rhombohedral TiHgS$_{2}$ (space group R$\bar{3}$m, rhombohedral), lattice fixed to that of ZrHgS$_{2}$ by PBEsol (remark: doubtful: the gap is so narrow that the bands may be crossed or inverted) -> calculated energy gap 0.02 eV
tetragonal Ti$_{2}$Fe$_{2}$Ir$_{2}$SnAl (space group P$\bar{4}$m2, tetragonal), -1% [110] uniaxial strain by r²SCAN -> magnetic moment 0.13 Bohr magnetons per atom
V5Al4 (space group I4/mmm), -0.5% biaxial strain in the (110) plane by r²SCAN -> cell length a 8.667 Å, lattice parameter c 3.359 Å, density 4.774 g/cc, ⟨d$_{NN}$⟩ 2.585 Å, shortest bond length from V to its first coordination sphere 2.555 Å, distance from V to its farthest first-shell neighbor 2.970 Å
tetragonal AgAlGeO$_{4}$ (space group I$\bar{4}$, tetragonal), +1.2% biaxial strain parallel to (001) by r²SCAN -> conduction-band effective mass 0.50 mₑ
Li2KICl2 (space group I-42m) by r²SCAN -> conduction-band effective mass 0.43 mₑ
orthorhombic CAuClSe (space group Cmcm, orthorhombic), -1.5% biaxial strain parallel to (010) by rVV10 (remark: doubtful) -> conduction-band effective mass 1.00 mₑ
Ta7W (space group R-3m) by HSE06 (remark: doubtful: it includes the strain energy of another functional's geometry) -> enthalpy of formation -0.03 eV/atom
rhombohedral VRe (space group R$\bar{3}$m, rhombohedral) by PET-OMat-S (machine-learned potential) -> enthalpy of formation 0.03 eV/atom
tetragonal SrNi$_{2}$P$_{2}$ (space group I4/mmm, tetragonal) by PET-OMat-S (machine-learned potential) -> enthalpy of formation -0.79 eV/atom
tetragonal ordered ZnS$_{0.5}$Se$_{0.5}$ (space group I$\bar{4}$2d, tetragonal) by HSE06+BSE -> index of refraction at 589 nm (excitons included) 2.742
orthorhombic CaB$_{2}$S$_{4}$ (space group Cccm, orthorhombic) by r²SCAN -> conduction-band effective mass 0.59 mₑ
TiTa2Mo (space group F-43m) by HSE06 -> calculated energy gap 0.00 eV
monoclinic C$_{10}$H$_{8}$N$_{6}$ (space group P2$_{1}$, monoclinic) by HSE06+D3 -> conduction-band effective mass 3.31 mₑ
WMo2SnSe8 (space group P3m1) by r²SCAN+D3(BJ) -> lowest ω$_{opt}$(Γ) (< 0 if imaginary) 13.97 1/cm
orthorhombic C$_{5}$H$_{3}$At$_{2}$N (space group Fmm2, orthorhombic) by HSE06+D3(BJ) -> V/N 16.2 Å³/atom
monoclinic Na$_{2}$AuCoO$_{4}$ (space group Pm, monoclinic), (100) in-plane biaxial strain of +2%, no out-of-plane cell relaxation by r²SCAN -> calculated energy gap 1.52 eV